{"compound": "C54 TiGe₂", "method": "PET-OMat-S (machine-learned potential)", "relative energy E_rel (reference: Immm structure) [meV atom⁻¹]": -143.9}
{"compound": "InBi", "space_group": "P63mc", "method": "DFT-PBEsol", "relative energy E_rel (reference: Immm structure) [meV atom⁻¹]": 61.44}
{"compound": "NiIn₃", "space_group": "Pm3̄m, No. 221", "method": "DFT-PBE", "remark": "doubtful: it includes the strain energy of another functional's geometry", "relative energy E_rel (reference: Immm structure) [meV atom⁻¹]": 252.3}